elementary step *SiF2I → *SiFI + *F on tetragonal-phase MoSi2(110) with mixed Mo/Si termination by harmonic transition-state theory on rev-vdW-DF2 (remark: this method missed its lab check on barriers) → base-10 logarithm of the forward reaction rate constant in s⁻¹ at 200 °C 2.7, base-10 logarithm of the forward reaction rate constant in s⁻¹ at 300 °C 4.4, base-10 logarithm of the forward reaction rate constant in s⁻¹ at 400 °C 5.6, log10 of the reverse rate coefficient in s⁻¹ per surface site at 300 °C, for unit coverages of the reacting species 11.5
the reaction CuCl* + Al* → AlCl* + Cu* on Al/Cu-terminated θ-CuAl2(101) by harmonic transition-state theory on rev-vdW-DF2 (remark: this method missed its lab check on barriers) → log10 of the forward rate constant in s⁻¹ at 200 °C, per site at unit coverages 8.3, log10 of the forward rate constant in s⁻¹ at 300 °C, per site at unit coverages 9.0, log10 of the forward rate constant in s⁻¹ at 400 °C, per site at unit coverages 9.6, log10 of the reverse rate coefficient in s⁻¹ per surface site at 300 °C, for unit coverages of the reacting species 7.4